TASK run on LaNi2S4 (lanthanum nickel sulfide) in I4_1/a, No. 88, spins ferromagnetic finished: maximum local spin moment = 0.370 Bohr magnetons
PBEsol+U+SOC run on Pu2O2S in P-3m1, +1.6% uniaxial strain along [0001] finished: maximum local spin moment = 4.708 Bohr magnetons, largest orbital moment magnitude on any atom = 3.519 Bohr magnetons
AM05 run on Cr3Cu2SbSe8 in R-3m, No. 166, spins parallel finished: maximum local spin moment = 2.965 Bohr magnetons
HSE06 run on CsVAs2S7 in C2 finished: maximum local spin moment = 1.795 Bohr magnetons